Computed values

Task: estimate the r2SCAN+rVV10 result for 1,2,4-triazole adsorbed on Mo(110), with half a layer of O in threefold hollows (2×1) (coverage 0.89 per nm², intact).
Answer: shortest bond from adsorbate N to surface Mo 2.27 Å, shortest hydrogen bond (N-H···O, from the adsorbate's H to the acceptor) 1.95 Å, largest change in C-N bond length on adsorption -0.019 Å, largest change in N-H bond length on adsorption 0.017 Å and largest change in N-N bond length on adsorption 0.010 Å